pristine Cu(111), surface Cu atom (bonded to 9 Cu, and to P of the adsorbate; level with the adsorbate-free surface's top heavy atom) beside reacted POCl3 (split into Cl2OP (on Cu) and Cl (on Cu)), coverage 1.14 × 10¹⁴ cm⁻² / r2SCAN+rVV10 (remark: other products may be lower) / shortest Cu-Cu bond distance: 2.47 Å / maximum Cu–Cu bond length: 2.61 Å / d(Cu–P_ads): 2.20 Å